DFT results

When AgBSe2 in I-42d, No. 122 is calculated with r2SCAN, the ΔEf is -0.1 eV atom⁻¹.
When ordered Bi2S0.5Se0.5Te2 in Pm, No. 6 is calculated with rev-vdW-DF2 (remark: doubtful: it includes the strain energy of another functional's geometry), the ΔEf is -0.3 eV atom⁻¹.